La2MnGaO6 in P21/c was studied in r²SCAN+U, where its La-site V_zz equals -10.8 ×10²¹ V/m², its asymmetry parameter of the electric field gradient at La equals 0.22, its La quadrupolar coupling constant C_Q (absolute value) equals 53.9 MHz, its highest La NQR frequency equals 11.5 MHz, its Mn-site V_zz equals -3.19 ×10²¹ V/m² and its asymmetry parameter of the electric field gradient at Mn equals 0.21.
Bi2AmO4I in P4/mmm was studied in r2SCAN, where its n(Am 5f) per atom summed over filled states equals 6.3, its americium 5f band centre (filled states only, valence band top at zero) equals -0.51 eV, its n(O 2p) per atom summed over filled states equals 4.9, its oxygen 2p band centre (filled states only, valence band top at zero) equals -4.07 eV, its n(I 5p) per atom summed over filled states equals 5.4 and its iodine 5p band centre (filled states only, valence band top at zero) equals -2.88 eV.